DFT results

* Al3Ga2N3As2 (space group C2, monoclinic): MS-PBEl electron effective mass m* 0.14 m_0
* In2S3 (space group Pbam): DFT-LDA electron effective mass m* 0.16 m_0
* Ba2Cu2TeSe2 (space group P-1, triclinic): r2SCAN meta-GGA electron effective mass m* 0.54 m_0
* CsZnBr3 (space group C2/m): GAM electron effective mass m* 0.36 m_0
* CuBSSe (space group Cc, monoclinic): r2SCAN meta-GGA electron effective mass m* 0.43 m_0
* K2Li3Br5 (space group C2/m, monoclinic): r2SCAN+D4 electron effective mass m* 0.37 m_0
* MgSe (space group Cm): HSE06 hybrid DFT electron effective mass m* 0.21 m_0
* BaYNO (space group Pca21, orthorhombic): DFT (PBEsol) electron effective mass m* 0.38 m_0
* Ag2AlBO4 (space group I-4, tetragonal): r2SCAN meta-GGA electron effective mass m* 0.39 m_0
* KSrSb (space group P63/mmc, hexagonal): rev-vdW-DF2 electron effective mass m* 0.14 m_0
* Bi3Sb3S2Te7 (space group P1): rVV10 electron effective mass m* 0.17 m_0
* Cu4Mg2SiGeSe7S (space group Pm): r2SCAN meta-GGA electron effective mass m* 0.18 m_0